Within HSE06 hybrid DFT, interstitial Cu in monoclinic HfO2 (space group P21/c) (in its lowest form at each charge) (remark: the supercell may bias an open shell's anisotropy; not checked against measurements) is found to have a change in formation energy at a hydrostatic volume change of -1.5% (charge +2, Fermi level at the valence band top) of 123 meV, a change in formation energy at a hydrostatic volume change of +1.5% (charge +2, Fermi level at the valence band top) of -149 meV, a change in formation energy at -2% biaxial strain in the (001) plane (charge +2, Fermi level at the valence band top) of 190 meV, a change in formation energy at +2% biaxial strain in the (001) plane (charge +2, Fermi level at the valence band top) of -248 meV, a change in formation energy at -1% strain under uniaxial stress along [100] (charge +2, Fermi level at the valence band top) of 28 meV and a change in formation energy at +1% strain under uniaxial stress along [100] (charge +2, Fermi level at the valence band top) of -34 meV.
the aqueous cleavage of the B-N bond of B(OH)2-NHBH2 (a cluster model of boron nitride) by H3PO4 (3 extra explicit H2O, [etchant] = 1 M, associative pathway) was studied in ωB97M-V/C-PCM//B3LYP-D4 (remark: this method missed its lab check), where its Gibbs energy of the third intermediate relative to the separated reactants (adduct, 25 °C) equals 51.9 kJ/mol, its Gibbs energy of the fourth transition state relative to the separated reactants (B-N breaks and H transfer, 25 °C) equals 86.5 kJ/mol and its Gibbs energy of the product complex relative to the separated reactants (25 °C) equals 2.0 kJ/mol.
Within PBE0-D3(BJ) on r²SCAN+rVV10 geometries, the reaction Si-O + H2O → Si-OH + H-O of one molecule with one Si-O bond in a-SiO2 with a low mass density (3 typical bonds, averaged) (remark: barely checked against measurements; the glass is a bond-switching model; probably about 0.2 eV too low, to judge by coupled cluster on molecules) is found to have a transition-state energy (relative to the free gas and the empty glass) of 1.37 eV and an activation barrier (from the molecule's lowest state beside the bond) of 1.65 eV.
Within r²SCAN+rVV10//rev-vdW-DF2, the dissociation of adsorbed MoO2F into adsorbed MoOF and O on Mo(110) (remark: this method puts whole depositions too far uphill) is found to have a reaction energy (each species adsorbed separately) of -0.43 eV.
Within r²SCAN+rVV10, a parallel bilayer of MoSe2 on WSe2 in AbA BcB stacking (sites lettered from the bottom, anions in capitals, strained to a common lattice, in an applied vertical field D/ε0, positive upward, atoms held fixed, steps are vacuum above minus below, without the applied field's own drop) (remark: not checked against measurements) is found to have an electrostatic potential step at 2 V/nm of 2136.4 mV.
Within DD-RSH-CAM, Sn on B's site in BN (space group F-43m) (remark: this method missed its lab check) is found to have a transition level above valence band (+1/0) of 6.35 eV and a transition level below conduction band (+1/0) of 0.19 eV.
A vacancy on the O sublattice of indium gallium zinc oxide (space group R3m) (ordered model, O site with 3 Ga and 1 Zn neighbors, q = 0) was studied in HSE06 hybrid DFT (remark: its small supercell probably lowers the symmetry; a lower structure may have been missed; this charge state may not be the stable one), where its distance from the vacant site to Ga (the 3 nearest Ga) equals 1.81 Å and its distance from the vacant site to Zn (the nearest Zn) equals 2.62 Å.
A Hf atom (in C6H18HfN3; bonded to 3 N, and to O of the surface) of the adsorbed product of the step O-H* + Hf(NMe2)4 → O-Hf(NMe2)3* + HNMe2 on Ge(100)-(2×1), with one OH and one H on each dimer, and every OH on the same side of the row (coverage 0.78 per nm²) was studied in HSE06 ΔSCF on r²SCAN+rVV10 geometries (remark: its lab check passed, but had no case like this; its calibration, in a metal, may not carry over; the product may have lower forms; less sure for a transition metal in a compound), where its core-level Hf 4f7/2 binding energy (from the vacuum level of the adsorbate-free surface, calibrated to one measured line) equals 19.89 eV.